First-principles data

PBEsol run on HfNiP (space group P-6m2) finished: resistivity at 300 K = 41.6 μΩ cm